Computed values

Compound	System	Functional	Remark	Vertical charge transition level above the VBM of amorphous InGaZnO₄ (charge -2 → -1) [eV]	Structural relaxation energy after vertical charging, q = -2 to q = -1 [eV]	1D configuration coordinate offset ΔQ, charge states -1/-2 [amu^½ Å]
Zn substituting for Si near the a-SiO₂/a-InGaZnO₄ interface	5.3 Å into the amorphous SiO2 from interface 1, at a site bonded to 4 O	HSE06	one site in one model; a metastable level; this method missed its lab check	1.55	0.95	5.6